Calculated properties

At the DFT (r2SCAN) level, a Pt atom occupying a Ta lattice site (Pt_Ta) in B-ditantalum pentoxide shows a platinum Bader net charge at a total defect charge of -5 of 0.26 e.